Calculated properties

| Formula | Space group | Theory | Remark | Result |
|---|---|---|---|---|
| In4GaAsP4 | Imm2 | DFT-PBEsol | - | hole mass (harmonic mean over directions) 0.109 m_e; shear modulus (Hill average) 33.43 GPa; Young's modulus (Hill average) 86.01 GPa; Poisson's ratio (Hill average) 0.286; Vickers hardness (empirical estimate) 5.049 GPa |
| Zn₂Cd₂STe₃ | #5 | r2SCAN+D4+SOC | - | hole mass (harmonic mean over directions) 0.218 m_e; energy of mixing from Zn4STe3 and Cd4STe3 in the I-42m structure 3.252 meV/atom |
| BeHgMg₂S₄ | #160 | r2SCAN+rVV10+SOC | - | hole mass (harmonic mean over directions) 0.913 m_e |
| CsSnSb | #156 | DFT-PBEsol | - | hole mass (harmonic mean over directions) 0.173 m_e; shear modulus (Hill average) 12.31 GPa; Young's modulus (Hill average) 31.39 GPa; elastic constant C11 45.76 GPa; elastic constant C12 14.39 GPa |
| Ag4TiTe2S2 | C2 | DFT-r2SCAN | - | hole mass (harmonic mean over directions) 0.929 m_e; highest zone-centre vibration of the computed cell 385.5 cm⁻¹; energy of mixing from Ag4TiTe4 and Ag4TiS4 in the I-42m structure 2.171 meV/atom |
| HgZn₃STe₃ | #38 | DFT-r2SCAN | - | hole mass (harmonic mean over directions) 0.172 m_e |
| CsHg₂GaSe₄ | #23 | r2SCAN+D4 | - | hole mass (harmonic mean over directions) 1.523 m_e |
| LuNbO₄ | #36 | DFT-PBEsol | - | hole mass (harmonic mean over directions) 1.877 m_e; shear modulus (Hill average) 60.59 GPa; Young's modulus (Hill average) 151.8 GPa; highest zone-centre vibration of the computed cell 886.0 cm⁻¹; Poisson's ratio (Hill average) 0.252; longitudinal speed of sound in a polycrystal 5.073 km/s |
| ZrTaO4F | P2221 | TM | doubtful | hole mass (harmonic mean over directions) 1.902 m_e |
| ordered Cs₀.₅Rb₀.₅Br₂ | #12 | r2SCAN+SOC | doubtful | hole mass (harmonic mean over directions) 1.191 m_e |
| Cs₂SrPbCl₆ | #225 | DFT (LDA) | - | hole mass (harmonic mean over directions) 0.693 m_e |
| Cs2KIrH6 | Fm-3m | DFT (LDA) | - | hole mass (harmonic mean over directions) 7.135 m_e; shear modulus (Hill average) 13.95 GPa; Young's modulus (Hill average) 36.06 GPa; elastic constant C11 44.03 GPa; elastic constant C12 21.40 GPa |